Computed values

At the DFT code and PySCF (periodic CASCI) level, Cr3+-doped K2NaGaF6 compressed to 3 GPa shows a ²E doublet excited-state energy of 1.956 eV, a ⁴A_2 → ⁴T_2 absorption energy of 1.925 eV, an E_Stokes(⁴T_2) of 0.365 eV and a luminescence energy of 1.560 eV.
At the embedded-cluster CASCI(3,5) on r²SCAN orbitals level, Cr3+-doped Cs2NaInBr6 compressed to 1.5 GPa shows a ²E doublet excited-state energy of 1.675 eV, an E_Stokes(⁴T_2) of 0.272 eV and a luminescence energy of 0.9641 eV.